First-principles data

Calculations on the etch step (*O)3Si(OH) + HF(g) → (*O)3SiF + H2O(g) (HF replacing OH) on a-SiO2 (1.4 free OH nm⁻²) (at the Si that starts bonded to O at 1.62, O at 1.63, O at 1.65 and O at 1.66 Å, whose 1.62 Å bond breaks, 1.45 nm² cell) with HSE06-D3(BJ)//r²SCAN+rVV10 with a CCSD(T) cluster correction (remark: r2SCAN+rVV10 missed its lab check on barriers; one patch of a glass that a learned potential made; one site of one small amorphous model; the surface is metastable, as it has a lower form) yield an activation energy from the adsorbed state of 1.15 eV, a saddle-point energy relative to the separated-reactant asymptote of 0.76 eV and an energy barrier for the back reaction from the adsorbed product complex of 1.18 eV.
With RPBE//r²SCAN+rVV10, we obtain for the etch step (*Si)(*SiH)2Si(OH) + H2O(g) + NH3(g) → (*Si)(*SiH)Si(OH)2 + *SiH2 + NH3(g) (H2O breaking the Si-Si chain bond, with NH3 as the proton's relay) on Si(110), with one H on each top Si atom (1.25 nm² cell) (remark: r2SCAN+rVV10 missed its lab check on barriers) an activation energy from the adsorbed state of 2.61 eV, a saddle-point energy relative to the separated-reactant asymptote of 2.18 eV and an energy barrier for the back reaction from the adsorbed product complex of 1.48 eV.